Relaxed structures from a DFT study of Sn at the coincidence interface of W(001) with TiN(001)

They can include metastable forms and reference structures, such as a clean host or a free molecule. Learned potentials proposed many of the starting structures, and made any amorphous part.

A periodic cell (1 Sn and 127 W atoms), relaxed in r2SCAN:
128
Lattice="12.676 0 0 0 12.676 0 0 0 12.676" pbc="T T T"
Sn 0 0.001 0
W 3.157 0.001 0
W 6.338 0 0
W 9.518 0 -0.001
W 0 3.158 0
W 3.177 3.178 0
W 6.337 3.17 0
W 9.498 3.178 0
W 0 6.338 0
W 3.17 6.339 0
W 6.338 6.338 0
W 9.505 6.338 0
W 0 9.518 -0.001
W 3.178 9.499 0
W 6.338 9.507 0
W 9.498 9.499 0
W 1.62 1.622 1.621
W 4.761 1.586 1.585
W 7.914 1.586 1.585
W 11.054 1.623 1.621
W 1.584 4.762 1.585
W 4.753 4.754 1.586
W 7.921 4.754 1.584
W 11.091 4.762 1.584
W 1.585 7.915 1.585
W 4.754 7.923 1.585
W 7.921 7.923 1.584
W 11.09 7.915 1.585
W 1.621 11.056 1.621
W 4.761 11.092 1.585
W 7.914 11.091 1.586
W 11.054 11.054 1.622
W 0 0 3.156
W 3.177 0 3.177
W 6.337 0 3.169
W 9.499 0 3.176
W 0 3.178 3.177
W 3.171 3.172 3.171
W 6.338 3.169 3.168
W 9.504 3.172 3.172
W 0 6.338 3.169
W 3.168 6.338 3.168
W 6.337 6.338 3.173
W 9.507 6.338 3.168
W 0 9.499 3.176
W 3.171 9.504 3.172
W 6.338 9.507 3.169
W 9.504 9.505 3.172
W 1.585 1.586 4.761
W 4.753 1.585 4.754
W 7.922 1.585 4.753
W 11.09 1.586 4.761
W 1.585 4.755 4.754
W 4.755 4.756 4.755
W 7.921 4.755 4.755
W 11.09 4.754 4.753
W 1.585 7.923 4.754
W 4.754 7.921 4.755
W 7.92 7.921 4.755
W 11.091 7.922 4.753
W 1.585 11.091 4.761
W 4.753 11.092 4.754
W 7.922 11.092 4.753
W 11.09 11.091 4.761
W 0 0 6.338
W 3.169 0 6.338
W 6.338 0 6.338
W 9.506 0.001 6.337
W 0 3.17 6.338
W 3.168 3.169 6.338
W 6.337 3.175 6.338
W 9.506 3.17 6.337
W 0 6.338 6.338
W 3.173 6.338 6.338
W 6.338 6.338 6.338
W 9.502 6.339 6.338
W 0 9.507 6.338
W 3.169 9.507 6.338
W 6.338 9.502 6.338
W 9.507 9.508 6.337
W 1.585 1.586 7.914
W 4.753 1.585 7.922
W 7.922 1.585 7.921
W 11.09 1.586 7.914
W 1.584 4.754 7.922
W 4.755 4.756 7.92
W 7.921 4.755 7.92
W 11.091 4.754 7.921
W 1.585 7.923 7.922
W 4.755 7.922 7.92
W 7.921 7.921 7.92
W 11.091 7.922 7.921
W 1.585 11.091 7.915
W 4.754 11.092 7.922
W 7.922 11.092 7.921
W 11.091 11.091 7.914
W 0 0 9.519
W 3.177 0 9.499
W 6.338 0.001 9.506
W 9.499 0.001 9.498
W 0 3.178 9.499
W 3.171 3.172 9.503
W 6.338 3.17 9.507
W 9.504 3.173 9.503
W 0 6.339 9.506
W 3.169 6.339 9.507
W 6.338 6.338 9.502
W 9.507 6.338 9.507
W 0 9.499 9.498
W 3.171 9.505 9.503
W 6.338 9.508 9.507
W 9.504 9.505 9.504
W 1.622 1.623 11.054
W 4.761 1.586 11.09
W 7.914 1.585 11.09
W 11.054 1.621 11.054
W 1.585 4.762 11.09
W 4.754 4.754 11.091
W 7.922 4.754 11.09
W 11.091 4.761 11.09
W 1.585 7.915 11.091
W 4.754 7.922 11.091
W 7.922 7.923 11.09
W 11.091 7.915 11.09
W 1.621 11.055 11.055
W 4.761 11.091 11.09
W 7.915 11.091 11.09
W 11.055 11.055 11.054

A periodic cell (1 Sn and 128 W atoms), relaxed in r2SCAN:
129
Lattice="12.676 0 0 0 12.676 0 0 0 12.676" pbc="T T T"
W 3.246 0.034 0.027
W 6.348 0.017 0.01
W 9.451 0.019 0.011
W 0.038 3.242 0.028
W 3.234 3.23 0.009
W 6.368 3.189 0.011
W 9.521 3.195 0.012
W 0.022 6.344 0.01
W 9.521 6.341 0.01
W 3.195 6.364 0.013
W 6.358 6.353 0.012
W 0.026 9.442 0.011
W 3.2 9.518 0.013
W 6.346 9.516 0.011
W 9.513 9.509 0.063
Sn 0.445 0.446 0.429
W 4.818 1.619 1.613
W 7.935 1.604 1.598
W 1.623 4.812 1.612
W 4.795 4.791 1.596
W 7.947 4.769 1.595
W 11.116 4.789 1.6
W 1.608 7.93 1.597
W 4.774 7.943 1.594
W 7.94 7.935 1.598
W 11.109 7.927 1.602
W 1.661 11.054 1.65
W 4.793 11.112 1.601
W 7.931 11.104 1.603
W 11.11 11.106 1.638
W 11.057 1.659 1.651
W 1.846 1.839 1.834
W 0.037 0.034 3.235
W 3.233 0.017 3.223
W 6.369 0.019 3.182
W 9.522 0.019 3.188
W 0.022 3.228 3.222
W 6.376 3.192 3.184
W 9.53 3.189 3.181
W 9.529 6.35 3.172
W 0.024 6.364 3.182
W 3.196 6.371 3.185
W 6.361 6.356 3.165
W 0.024 9.517 3.187
W 3.193 9.526 3.182
W 6.355 9.524 3.173
W 9.527 9.522 3.181
W 3.27 3.264 3.258
W 7.929 7.925 4.729
W 11.113 7.935 4.749
W 1.624 1.62 4.805
W 4.796 1.602 4.785
W 7.948 1.601 4.763
W 11.116 1.608 4.782
W 1.608 4.791 4.783
W 4.782 4.777 4.769
W 7.944 4.758 4.752
W 11.114 4.77 4.761
W 1.606 7.943 4.762
W 4.764 7.939 4.751
W 1.613 11.113 4.781
W 4.775 11.11 4.762
W 7.94 11.108 4.751
W 11.112 11.107 4.764
W 0.023 0.018 6.337
W 6.361 0.017 6.347
W 9.522 0.017 6.334
W 6.361 3.173 6.348
W 9.529 3.18 6.342
W 6.298 6.294 6.286
W 9.524 6.316 6.309
W 0.023 6.354 6.346
W 3.177 6.356 6.348
W 0.023 9.517 6.333
W 3.185 9.524 6.342
W 6.322 9.52 6.309
W 9.506 9.499 6.294
W 3.194 0.02 6.356
W 0.025 3.189 6.356
W 3.197 3.192 6.365
W 7.757 7.754 7.743
W 1.609 1.605 7.922
W 4.775 1.601 7.935
W 7.941 1.606 7.928
W 11.113 1.61 7.92
W 7.93 4.738 7.917
W 1.607 4.77 7.936
W 4.764 4.758 7.932
W 11.115 4.757 7.926
W 1.612 7.936 7.928
W 4.742 7.924 7.916
W 11.131 7.892 7.885
W 1.615 11.107 7.919
W 4.763 11.109 7.928
W 7.901 11.123 7.889
W 11.098 11.091 7.876
W 9.117 9.106 9.115
W 0.024 0.017 9.441
W 3.2 0.02 9.509
W 6.346 0.018 9.51
W 9.513 0.083 9.501
W 0.026 3.195 9.51
W 3.194 3.189 9.517
W 6.355 3.18 9.515
W 9.528 3.189 9.515
W 0.023 6.342 9.509
W 6.322 6.317 9.512
W 9.508 6.3 9.495
W 3.185 6.35 9.516
W 0.083 9.507 9.5
W 3.194 9.523 9.515
W 6.305 9.502 9.494
W 10.444 10.447 10.419
W 1.665 1.661 11.042
W 4.794 1.608 11.104
W 7.93 1.61 11.099
W 11.114 1.645 11.102
W 1.615 4.789 11.105
W 4.774 4.769 11.102
W 7.938 4.756 11.102
W 11.113 4.772 11.1
W 1.615 7.926 11.098
W 4.761 7.933 11.101
W 7.895 7.89 11.121
W 11.096 7.887 11.081
W 1.649 11.107 11.101
W 4.777 11.107 11.1
W 7.89 11.092 11.084
W 11.753 11.741 11.748

A periodic cell (36 N, 1 Sn, 36 Ti and 70 W atoms), relaxed in r2SCAN with the first 26 atoms held:
143
Lattice="6.3378 6.3378 0 -6.3378 6.3378 0 -0.3245 -0.1591 23.2528" pbc="T T T"
N -2.118 2.062 18.87
N -2.119 6.201 18.91
Ti 0.068 2.067 19.05
Ti -2.116 4.141 18.964
Ti 2.026 4.206 18.97
Ti -4.272 6.193 19.004
Ti 0.036 6.19 19.003
Ti 2.041 8.398 19.037
Ti 0.068 10.536 18.996
N -4.201 4.13 19.093
N -0.037 4.132 19.072
Ti 4.22 6.175 19.131
N -6.37 6.317 19.1
N 2.133 6.314 19.102
N -4.193 8.297 19.132
N -0.04 8.288 19.119
Ti -2.117 8.389 19.137
N -2.12 10.441 19.359
W -0.519 0.673 21.23
W -3.765 3.986 21.232
W -0.496 3.985 21.228
W 2.596 7.008 21.234
W -3.68 7.329 21.275
W -0.574 7.338 21.261
W 2.849 3.907 21.353
W -0.785 10.265 21.368
W -0.206 0.987 1.113
W -3.367 4.148 1.103
W -0.219 4.147 1.106
W 2.946 4.153 1.137
W -3.387 7.298 1.129
W -0.197 7.3 1.12
W 2.956 7.328 1.117
W -0.194 10.49 1.142
W -1.787 2.572 2.664
W 1.375 2.567 2.682
W -4.954 5.736 2.682
W -1.787 5.731 2.666
W 1.38 5.738 2.681
W 4.551 5.746 2.704
W -1.785 8.904 2.712
W 1.389 8.906 2.686
W -0.196 0.988 4.258
W -3.364 4.158 4.256
W -0.194 4.157 4.268
W 2.976 4.159 4.265
W -3.365 7.325 4.279
W -0.193 7.328 4.26
W 2.973 7.33 4.271
W -0.194 10.497 4.274
W -1.775 2.576 5.832
W 1.399 2.576 5.829
W -4.941 5.753 5.841
W -1.773 5.75 5.817
W 1.401 5.751 5.836
W -1.777 8.917 5.85
W 4.563 5.75 5.866
W 1.395 8.918 5.853
W -0.189 0.995 7.401
W -3.351 4.161 7.398
W -0.175 4.164 7.407
W 2.99 4.177 7.4
W -3.352 7.34 7.438
W -0.171 7.339 7.398
W 2.984 7.341 7.441
W -0.184 10.51 7.409
W -1.708 5.709 8.943
W -1.748 2.596 9.001
W 1.357 2.643 8.978
W -4.974 5.712 8.996
W 1.403 5.75 9.013
W -1.709 8.976 8.995
W 4.559 5.779 9.078
W 1.399 8.941 9.054
W -0.194 1.173 10.517
W -3.069 4.179 10.515
W 2.851 4.199 10.515
W -0.171 7.096 10.518
Sn -3.322 7.33 10.464
W 2.917 7.457 10.547
W -0.169 10.522 10.526
N -0.032 1.95 12.541
N -2.21 4.144 12.513
N -0.071 6.289 12.528
Ti -0.035 4.124 12.556
N 2.129 4.105 12.569
Ti -2.102 2.057 12.663
Ti -2.177 6.25 12.74
Ti 2.026 6.177 12.685
N 2.136 8.28 12.667
N -0.04 10.457 12.703
Ti -4.331 4.14 12.822
Ti -6.363 6.167 12.844
N 4.218 6.2 12.841
Ti -4.257 8.339 12.787
Ti -0.035 8.409 12.812
Ti -2.093 10.452 12.828
N -4.3 6.209 12.892
N -2.119 8.384 12.9
Ti -0.031 2.013 14.745
Ti -2.141 4.119 14.72
N -0.025 4.125 14.677
Ti -0.025 6.24 14.731
N -2.129 2.024 14.777
N -4.246 4.114 14.844
Ti 2.091 4.128 14.788
N -2.124 6.223 14.803
N 2.077 6.228 14.814
Ti 4.158 6.279 14.802
Ti 2.131 8.309 14.781
N -6.371 6.242 14.879
Ti -4.223 6.253 14.866
Ti -2.155 8.328 14.862
N -0.018 8.342 14.858
N -4.259 8.361 14.854
N -2.141 10.465 14.891
Ti -0.034 10.454 14.89
N -0.005 2.026 16.916
Ti -4.219 4.104 16.925
N -2.12 4.127 16.877
Ti -0.027 4.118 16.875
N 2.095 4.133 16.918
N -0.008 6.237 16.898
N 2.09 8.35 16.927
Ti -2.114 1.987 16.964
N -4.242 6.243 16.957
N 4.21 6.225 16.978
Ti -6.391 6.28 16.976
Ti -2.113 6.282 16.956
Ti 2.121 6.266 16.966
Ti -0.043 8.336 16.983
Ti -4.217 8.359 16.991
N -2.125 8.371 17.003
Ti -2.134 10.46 17.031
N -0.02 10.464 16.966
W -2.123 2.391 22.713
W -5.28 5.56 22.743
W -2.121 5.571 22.715
W 1.032 5.558 22.742
W 1.027 2.401 22.756
W 4.21 5.598 22.831
W 1.062 8.742 22.757
W -2.125 8.708 22.894

A periodic cell (36 N, 1 Sn, 36 Ti and 70 W atoms), relaxed in r2SCAN with the first 26 atoms held:
143
Lattice="6.3378 6.3378 0 -6.3378 6.3378 0 -0.3245 -0.1591 23.2528" pbc="T T T"
N -2.118 2.062 18.87
N -2.119 6.201 18.91
Ti 0.068 2.067 19.05
Ti -2.116 4.141 18.964
Ti 2.026 4.206 18.97
Ti -4.272 6.193 19.004
Ti 0.036 6.19 19.003
Ti 2.041 8.398 19.037
Ti 0.068 10.536 18.996
N -4.201 4.13 19.093
N -0.037 4.132 19.072
Ti 4.22 6.175 19.131
N -6.37 6.317 19.1
N 2.133 6.314 19.102
N -4.193 8.297 19.132
N -0.04 8.288 19.119
Ti -2.117 8.389 19.137
N -2.12 10.441 19.359
W -0.519 0.673 21.23
W -3.765 3.986 21.232
W -0.496 3.985 21.228
W 2.596 7.008 21.234
W -3.68 7.329 21.275
W -0.574 7.338 21.261
W 2.849 3.907 21.353
W -0.785 10.265 21.368
W -0.203 0.962 1.113
W -3.367 4.122 1.103
W -0.219 4.121 1.106
W 2.946 4.125 1.137
W -3.386 7.273 1.126
W -0.198 7.275 1.119
W 2.955 7.302 1.119
W -0.195 10.463 1.141
W -1.787 2.535 2.661
W 1.376 2.528 2.682
W -4.952 5.699 2.687
W -1.788 5.694 2.668
W 1.379 5.7 2.68
W 4.552 5.706 2.697
W -1.787 8.864 2.719
W 1.388 8.868 2.681
W -0.196 0.939 4.257
W -3.365 4.108 4.255
W -0.195 4.11 4.267
W 2.976 4.108 4.264
W -3.366 7.275 4.273
W -0.194 7.279 4.26
W 2.974 7.279 4.276
W -0.194 10.446 4.273
W -1.774 2.516 5.817
W 1.4 2.516 5.836
W -1.774 5.692 5.832
W 1.399 5.691 5.828
W 4.561 5.688 5.845
W 1.397 8.852 5.839
W -4.943 5.686 5.854
W -1.775 8.855 5.87
W -0.172 0.927 7.398
W -3.352 4.106 7.398
W -0.177 4.103 7.407
W 2.99 4.089 7.4
W -3.354 7.264 7.44
W -0.189 7.271 7.401
W 2.985 7.264 7.436
W -0.184 10.43 7.409
W -1.707 2.557 8.943
W 1.402 2.518 9.014
W 1.356 5.625 8.976
W 4.629 5.627 8.992
W -1.751 5.671 9
W 1.363 8.893 8.997
W -4.939 5.664 9.054
W -1.78 8.824 9.082
W -0.171 1.167 10.517
W -3.068 4.086 10.516
W 2.85 4.068 10.514
W -3.426 7.144 10.548
W -0.196 7.091 10.518
Sn 3.016 7.273 10.462
W -0.169 10.419 10.526
N -0.071 1.976 12.525
N -2.21 4.12 12.513
N -0.031 6.317 12.544
Ti -0.035 4.142 12.558
N 2.129 4.158 12.569
Ti -2.176 2.016 12.734
Ti -2.103 6.208 12.667
N -4.2 6.327 12.668
Ti -4.313 8.426 12.682
N -0.041 10.482 12.703
Ti -4.33 4.126 12.822
Ti -6.375 6.194 12.816
Ti 2.083 6.264 12.789
Ti -0.024 8.434 12.842
Ti -2.094 10.488 12.828
N 4.219 6.218 12.895
N -2.117 8.404 12.854
N 2.036 8.397 12.891
Ti -0.022 2.026 14.721
Ti -2.141 4.147 14.719
N -0.025 4.141 14.678
N -2.124 2.042 14.799
Ti 2.091 4.139 14.79
N -4.246 4.154 14.844
N -2.128 6.242 14.782
N 2.08 6.245 14.849
Ti -4.205 6.298 14.789
Ti -0.032 6.253 14.756
Ti -2.181 8.329 14.81
N -4.262 8.379 14.819
N -6.355 6.265 14.856
Ti 4.183 6.278 14.855
Ti 2.117 8.349 14.861
N -0.033 8.365 14.881
N -2.14 10.477 14.892
Ti -0.033 10.486 14.889
N 0.003 2.034 16.912
Ti -4.22 4.136 16.924
N -2.119 4.141 16.878
Ti -0.027 4.123 16.874
N 2.095 4.134 16.918
N -0.015 6.244 16.905
N -4.237 6.259 16.917
Ti -2.106 1.998 16.967
N 4.215 6.233 16.992
Ti -6.372 6.289 16.966
Ti -2.119 6.294 16.953
Ti 2.116 6.27 16.97
Ti -0.06 8.349 16.992
Ti -4.212 8.363 16.991
N -2.128 8.379 16.99
N 2.085 8.366 16.965
Ti -2.133 10.461 17.033
N -0.019 10.478 16.966
W -2.123 2.377 22.712
W -5.281 5.545 22.744
W 1.034 5.544 22.739
W -2.121 5.556 22.716
W 1.026 2.387 22.757
W 4.209 5.585 22.831
W 1.064 8.727 22.755
W -2.124 8.696 22.895

A periodic cell (36 N, 1 Sn, 36 Ti and 70 W atoms), relaxed in r2SCAN with the first 26 atoms held:
143
Lattice="6.3378 6.3378 0 -6.3378 6.3378 0 -0.3245 -0.1591 23.2528" pbc="T T T"
N -2.118 2.062 18.87
N -2.119 6.201 18.91
Ti 0.068 2.067 19.05
Ti -2.116 4.141 18.964
Ti 2.026 4.206 18.97
Ti -4.272 6.193 19.004
Ti 0.036 6.19 19.003
Ti 2.041 8.398 19.037
Ti 0.068 10.536 18.996
N -4.201 4.13 19.093
N -0.037 4.132 19.072
Ti 4.22 6.175 19.131
N -6.37 6.317 19.1
N 2.133 6.314 19.102
N -4.193 8.297 19.132
N -0.04 8.288 19.119
Ti -2.117 8.389 19.137
N -2.12 10.441 19.359
W -0.519 0.673 21.23
W -3.765 3.986 21.232
W -0.496 3.985 21.228
W 2.596 7.008 21.234
W -3.68 7.329 21.275
W -0.574 7.338 21.261
W 2.849 3.907 21.353
W -0.785 10.265 21.368
W -0.245 0.975 1.115
W -3.408 4.134 1.108
W -0.26 4.133 1.104
W 2.904 4.138 1.137
W -3.428 7.286 1.124
W -0.239 7.286 1.123
W 2.914 7.312 1.116
W -0.238 10.476 1.141
W 1.316 2.547 2.685
W -1.846 2.552 2.658
W -5.015 5.718 2.682
W -1.847 5.71 2.662
W 1.32 5.717 2.683
W 4.489 5.725 2.703
W -1.848 8.883 2.718
W 1.328 8.884 2.682
W -0.276 0.966 4.265
W -3.443 4.132 4.264
W -0.272 4.133 4.265
W 2.896 4.132 4.268
W -3.447 7.299 4.271
W -0.275 7.3 4.268
W 2.893 7.303 4.269
W -0.276 10.471 4.268
W -1.872 2.547 5.809
W 1.301 2.549 5.848
W -5.049 5.717 5.839
W -1.872 5.718 5.809
W 1.301 5.715 5.847
W 1.289 8.885 5.838
W 4.457 5.715 5.867
W -1.881 8.887 5.871
W -0.297 0.968 7.403
W -3.489 4.132 7.397
W -0.281 4.132 7.42
W 2.873 4.131 7.426
W -3.466 7.305 7.43
W -0.297 7.294 7.403
W 2.872 7.296 7.43
W -0.329 10.468 7.4
W -1.845 2.527 8.918
W -1.846 5.736 8.918
W -5.152 5.757 8.979
W 1.188 8.846 8.976
W 1.276 2.569 9.06
W 1.276 5.696 9.058
W 4.422 5.729 9.075
W -1.916 8.871 9.078
Sn -3.41 4.13 10.372
W 2.772 4.134 10.536
W -3.478 7.132 10.541
W 2.862 7.465 10.542
W -0.302 10.466 10.51
W -0.367 1.168 10.551
W -0.367 7.093 10.552
N -0.019 1.972 12.566
Ti -0.017 4.132 12.635
N 2.172 4.131 12.616
N -0.019 6.293 12.569
Ti -2.071 2.06 12.717
Ti -2.071 6.207 12.722
Ti 2.067 6.183 12.694
N -4.139 6.292 12.656
N 2.199 8.312 12.654
Ti -4.271 8.417 12.691
N 0.033 10.468 12.659
N -2.063 4.132 12.776
Ti -6.244 6.172 12.778
N 4.269 6.204 12.834
N -2.068 8.397 12.845
Ti 0.095 8.428 12.775
Ti -2.043 10.468 12.81
Ti -4.204 4.133 12.874
Ti 0.017 2.009 14.746
N 0.027 4.132 14.728
N -2.086 2.022 14.801
Ti -2.084 4.132 14.817
Ti 2.138 4.132 14.803
N -6.314 6.25 14.847
N -2.086 6.241 14.807
N 2.129 6.237 14.824
Ti -4.179 6.283 14.804
Ti 0.015 6.256 14.758
Ti 4.227 6.271 14.79
Ti -2.11 8.335 14.799
Ti 2.157 8.322 14.795
N -4.21 8.367 14.828
N 0.024 8.356 14.849
Ti 0.02 10.469 14.85
N -4.192 4.133 14.862
N -2.091 10.47 14.878
N 0.021 2.024 16.916
Ti -4.206 4.12 16.901
N -2.098 4.133 16.913
Ti 0.007 4.118 16.892
N 2.122 4.133 16.917
N 0.011 6.246 16.903
N -4.218 6.254 16.924
N 2.11 8.354 16.933
Ti -2.095 1.973 16.969
N 4.232 6.224 16.976
Ti -6.357 6.28 16.967
Ti -2.101 6.308 16.959
Ti 2.144 6.27 16.968
Ti -0.028 8.347 16.984
Ti -4.19 8.358 16.991
N -2.107 8.379 16.989
Ti -2.114 10.46 17.021
N 0.002 10.469 16.951
W -2.146 2.384 22.71
W -5.302 5.548 22.743
W -2.144 5.562 22.714
W 1.01 5.553 22.739
W 1.005 2.393 22.755
W 4.188 5.589 22.833
W 1.042 8.736 22.757
W -2.144 8.701 22.895

A periodic cell (36 N, 1 Sn, 36 Ti and 70 W atoms), relaxed in r2SCAN with the first 26 atoms held:
143
Lattice="6.3378 6.3378 0 -6.3378 6.3378 0 -0.3245 -0.1591 23.2528" pbc="T T T"
N -2.118 2.062 18.87
N -2.119 6.201 18.91
Ti 0.068 2.067 19.05
Ti -2.116 4.141 18.964
Ti 2.026 4.206 18.97
Ti -4.272 6.193 19.004
Ti 0.036 6.19 19.003
Ti 2.041 8.398 19.037
Ti 0.068 10.536 18.996
N -4.201 4.13 19.093
N -0.037 4.132 19.072
Ti 4.22 6.175 19.131
N -6.37 6.317 19.1
N 2.133 6.314 19.102
N -4.193 8.297 19.132
N -0.04 8.288 19.119
Ti -2.117 8.389 19.137
N -2.12 10.441 19.359
W -0.519 0.673 21.23
W -3.765 3.986 21.232
W -0.496 3.985 21.228
W 2.596 7.008 21.234
W -3.68 7.329 21.275
W -0.574 7.338 21.261
W 2.849 3.907 21.353
W -0.785 10.265 21.368
W -0.219 0.945 1.118
W -3.382 4.104 1.106
W -0.235 4.104 1.105
W 2.93 4.108 1.14
W -3.401 7.256 1.123
W -0.214 7.258 1.12
W 2.938 7.285 1.115
W -0.21 10.445 1.139
W -1.81 2.51 2.658
W 1.353 2.504 2.677
W -4.974 5.673 2.682
W -1.81 5.67 2.668
W 1.356 5.676 2.681
W 4.527 5.682 2.698
W -1.81 8.839 2.717
W 1.365 8.843 2.686
W -0.226 0.906 4.268
W -3.392 4.075 4.263
W -0.224 4.078 4.263
W 2.942 4.075 4.272
W -3.397 7.241 4.269
W -0.226 7.246 4.263
W 2.941 7.247 4.266
W -0.226 10.412 4.267
W -1.812 2.475 5.806
W 1.359 2.472 5.821
W -4.984 5.642 5.84
W -1.808 5.649 5.834
W 1.357 5.649 5.842
W 4.524 5.643 5.847
W -1.815 8.812 5.868
W 1.351 8.812 5.855
W -0.225 0.86 7.41
W 2.934 4.05 7.406
W -3.39 4.052 7.399
W -0.217 4.055 7.417
W -3.395 7.221 7.425
W -0.228 7.224 7.419
W 2.927 7.227 7.421
W -0.241 10.371 7.398
W -1.819 2.488 8.914
W 1.391 2.487 8.968
W -4.941 5.539 8.984
W -1.783 5.617 9.003
W 4.456 5.562 8.982
W 1.338 8.806 9.046
W 1.331 5.626 9.052
W -1.826 8.767 9.077
Sn -0.269 0.92 10.434
W -3.056 4.002 10.543
W 2.81 4.032 10.537
W -0.272 7.047 10.547
W -3.503 7.111 10.538
W 2.879 7.37 10.518
W -0.244 10.37 10.506
N -2.175 4.137 12.519
N 2.151 4.153 12.61
N -0.041 6.321 12.582
Ti -2.069 2.05 12.703
Ti -0.014 4.134 12.654
Ti -2.105 6.231 12.672
Ti 2.037 6.206 12.696
N -4.204 6.367 12.653
N 2.151 8.321 12.667
N -0.016 10.522 12.661
N 0.01 2.088 12.793
Ti -4.315 4.246 12.779
N 4.251 6.267 12.838
Ti -4.253 8.451 12.757
Ti 0.038 8.452 12.787
Ti -2.06 10.525 12.805
Ti -6.323 6.274 12.885
N -2.08 8.43 12.872
Ti -2.135 4.153 14.721
N -0.006 4.169 14.733
N -2.117 2.056 14.791
Ti -0.01 2.055 14.829
N -4.228 4.162 14.816
Ti 2.124 4.165 14.821
Ti -4.188 6.301 14.81
N -2.109 6.261 14.788
Ti -0.015 6.281 14.753
N 2.099 6.268 14.826
Ti 4.184 6.297 14.822
Ti -2.124 8.356 14.812
N 0.005 8.383 14.849
Ti 2.145 8.359 14.768
N -6.344 6.284 14.893
N -4.227 8.395 14.851
N -2.115 10.499 14.884
Ti -0.011 10.498 14.858
Ti -4.214 4.131 16.909
N -2.116 4.147 16.879
Ti -0.022 4.143 16.886
N 2.11 4.148 16.928
N -4.226 6.263 16.925
N -0.002 6.26 16.9
N 2.097 8.37 16.926
Ti -2.117 2.001 16.968
N 0.01 2.044 16.951
N 4.219 6.243 16.981
Ti -6.368 6.292 16.96
Ti -2.111 6.303 16.956
Ti 2.129 6.284 16.972
Ti -4.191 8.371 16.997
N -2.114 8.388 16.994
Ti -0.039 8.355 16.983
Ti -2.117 10.473 17.037
N -0.006 10.482 16.954
W -2.131 2.369 22.709
W -5.29 5.534 22.741
W -2.129 5.548 22.716
W 1.026 5.534 22.738
W 1.016 2.378 22.753
W 4.203 5.577 22.832
W 1.055 8.718 22.759
W -2.133 8.688 22.894

A periodic cell (36 N, 1 Sn, 36 Ti and 70 W atoms), relaxed in r2SCAN with the first 26 atoms held:
143
Lattice="6.3378 6.3378 0 -6.3378 6.3378 0 -0.3245 -0.1591 23.2528" pbc="T T T"
N -2.118 2.062 18.87
N -2.119 6.201 18.91
Ti 0.068 2.067 19.05
Ti -2.116 4.141 18.964
Ti 2.026 4.206 18.97
Ti -4.272 6.193 19.004
Ti 0.036 6.19 19.003
Ti 2.041 8.398 19.037
Ti 0.068 10.536 18.996
N -4.201 4.13 19.093
N -0.037 4.132 19.072
Ti 4.22 6.175 19.131
N -6.37 6.317 19.1
N 2.133 6.314 19.102
N -4.193 8.297 19.132
N -0.04 8.288 19.119
Ti -2.117 8.389 19.137
N -2.12 10.441 19.359
W -0.519 0.673 21.23
W -3.765 3.986 21.232
W -0.496 3.985 21.228
W 2.596 7.008 21.234
W -3.68 7.329 21.275
W -0.574 7.338 21.261
W 2.849 3.907 21.353
W -0.785 10.265 21.368
W -0.222 1.003 1.113
W -3.385 4.163 1.106
W -0.236 4.162 1.105
W 2.927 4.167 1.138
W -3.406 7.314 1.125
W -0.215 7.315 1.124
W 2.939 7.342 1.114
W -0.213 10.507 1.139
W -1.812 2.593 2.663
W 1.35 2.588 2.683
W -4.979 5.759 2.686
W -1.812 5.752 2.661
W 1.355 5.759 2.676
W 4.526 5.768 2.701
W -1.813 8.926 2.713
W 1.365 8.929 2.681
W -0.23 1.017 4.26
W -3.396 4.188 4.262
W -0.228 4.186 4.263
W 2.939 4.188 4.271
W -3.401 7.354 4.268
W -0.227 7.358 4.27
W 2.939 7.36 4.267
W -0.229 10.527 4.266
W -1.812 2.614 5.833
W 1.354 2.614 5.842
W -1.815 5.789 5.806
W 1.356 5.791 5.82
W 1.35 8.958 5.839
W -4.99 5.788 5.854
W 4.52 5.79 5.863
W -1.817 8.959 5.851
W -0.231 1.039 7.418
W -3.393 4.211 7.399
W -0.219 4.208 7.416
W 2.932 4.213 7.405
W -3.413 7.375 7.42
W -0.228 7.403 7.41
W 2.94 7.38 7.426
W -0.244 10.565 7.397
W -1.824 5.775 8.911
W -1.784 2.646 9.004
W -5.004 5.796 9.044
W 1.386 5.776 8.967
W -1.886 9.039 8.985
W 1.393 9.06 8.984
W 1.329 2.638 9.052
W 4.509 5.834 9.073
Sn -0.274 7.342 10.434
W -0.271 1.216 10.545
W 2.807 4.233 10.537
W -3.056 4.262 10.545
W -3.464 7.228 10.517
W 2.837 7.49 10.539
W -0.245 10.57 10.505
N -2.176 4.128 12.518
N -0.043 1.944 12.578
N 2.148 4.109 12.61
Ti -2.106 2.036 12.669
Ti -0.016 4.131 12.655
Ti -2.073 6.215 12.711
N -4.188 6.285 12.67
N 2.132 8.237 12.651
Ti -4.302 8.395 12.692
N -0.018 10.417 12.662
Ti -6.306 6.148 12.791
N 0.006 6.178 12.794
Ti 2.081 6.151 12.759
N -2.086 8.336 12.847
Ti -2.062 10.412 12.803
Ti 2.021 10.358 12.778
N 4.256 6.172 12.861
Ti 0.015 8.328 12.883
Ti -0.012 1.986 14.742
Ti -2.137 4.111 14.722
N -0.007 4.097 14.734
N -2.109 2.005 14.783
N -4.23 4.106 14.817
Ti 2.123 4.101 14.821
N -6.335 6.224 14.847
Ti -4.194 6.245 14.777
N -2.119 6.209 14.796
Ti -0.01 6.211 14.836
N 2.111 6.211 14.847
Ti 4.211 6.252 14.805
N -4.241 8.338 14.83
Ti -2.155 8.308 14.829
Ti 2.148 8.305 14.801
N -0.008 8.323 14.895
N -2.116 10.442 14.883
Ti -0.011 10.441 14.857
N 0.007 2.01 16.912
Ti -4.215 4.11 16.91
N -2.116 4.121 16.878
Ti -0.021 4.097 16.886
N 2.108 4.118 16.927
N -4.232 6.238 16.917
N -0.002 6.225 16.939
N 2.102 8.345 16.934
Ti -2.107 1.978 16.966
N 4.226 6.215 16.982
Ti -6.369 6.27 16.965
Ti -2.122 6.279 16.957
Ti 2.143 6.257 16.975
Ti -4.204 8.347 16.993
Ti -0.038 8.335 16.975
N -2.12 8.362 16.993
Ti -2.12 10.447 17.037
N -0.007 10.461 16.953
W -2.133 2.399 22.713
W -5.289 5.566 22.746
W -2.13 5.578 22.714
W 1.022 5.566 22.738
W 1.018 2.408 22.754
W 4.201 5.605 22.83
W 1.052 8.749 22.755
W -2.132 8.716 22.894
